DFT results

tetragonal NaMgAs (space group P4/nmm, #129), +1% (001) biaxial strain by HSE06@PBE → calculated band gap 1.71 eV
cubic boron nitride, +3% biaxial (001) strain at constant perpendicular cell length by GW (G0W0 from PBE) → calculated band gap 5.45 eV; vs observed: unstrained BN (zincblende, F-43m): band gap = 6.4 eV (300 K)